At the r2SCAN level, the (100) surface of TiPd2Sn (I4/mmm) (4.3 Å film) shows a surface energy γ of 1.41 J/m².

At the HSE06 level, Ba<sub>3</sub>Ge<sub>4</sub>Pd<sub>2</sub> (110) (C2/m) (11.9 Å thick film) (remark: doubtful: it includes the strain energy of another functional's geometry) shows a surface energy γ of 0.71 J/m².